Compound & Symmetry & Functional & Magnetic moment per atom [μB per atom] \\
\hline
GeO$_{4}$Sn & No. 88 & DFT-r2SCAN & 0.00 \\